Calculated properties

Crystal; Space group; System; lab value; Theory; Remark; Result
monoclinic Sr2MnPbTe4; P2/m, #10; -; -; DFT-PBEsol; -; "elastic Debye temperature 199.0 K; hole mass (harmonic mean over directions) 0.334 m_e"
cubic AgNiP; F-43m, #216; -; -; OFR2; -; "density of states within about 0.2 eV of the Fermi level 0.664 states/eV per atom; mean Fermi velocity 5.840 10⁵ m/s"
cubic HfAuAl; F-43m, #216; -; -; DFT-r2SCAN; -; volume 20.2 Å³/atom
monoclinic strontium orthosilicate; P21/m, #11; -; Sr2SiO4 (phase not stated): formation enthalpy = -2304.5 kJ/mol (298 K); AM05; -; formation energy -3.05 eV/atom
Y6Pd2LiZn3; I4mm; -; -; DFT-PBEsol; -; computed band gap 0.00 eV
CdGaSbS; R3m; -; -; DFT-HSE06; -; computed smallest direct gap 0.886 eV
tetragonal SrAgGe3; I4mm, #107; -; -; r2SCAN+rVV10; -; density of states within about 0.2 eV of the Fermi level 0.247 states/eV per atom
Mg4ZnS3Se2; R3m; +1% biaxial strain in the (0001) plane; -; SCAN0; -; computed band gap 4.24 eV
trigonal Na2LiRhH6; P-3m1, #164; (0001) in-plane biaxial strain of -1.6%; -; DFT-r2SCAN; without LO-TO splitting; highest zone-center phonon 1926 cm-1
YHBrI; P63mc; +1% uniaxial strain along [0001]; -; DFT (LDA); -; volume 22.8 Å³/atom
orthorhombic NiPd5; Cmmm, #65; -; -; EAM (force field); -; lowest optical phonon at the zone centre (negative if imaginary) 116.1 cm⁻¹
BeHgZn2Te4; P-4m2; -; -; DFT-PBEsol; -; formation energy -0.29 eV/atom
orthorhombic V4Pd; Fmmm, #69; -; -; r2SCAN+rVV10; -; density of states within about 0.4 eV of the Fermi level 1.217 states/eV per atom
trigonal RbKPtC2; P3m1, #156; -; -; DFT-HSE06; -; "lattice constant a 5.317 Å; lattice constant c 5.215 Å; density 4.469 g/cm³; mean distance to the nearest neighbour 2.147 Å"
AlB2N3; Cm; -3% uniaxial strain along [100], other dimensions held; -; DFT-HSE06; -; computed smallest direct gap 4.694 eV
monoclinic Li2Ba2ZrS5; C2/m, #12; (001) in-plane biaxial strain of -0.5%; -; DFT-PBEsol; doubtful; "mean electronic relative permittivity 6.258; long-wavelength refractive index (mean over directions) 2.502"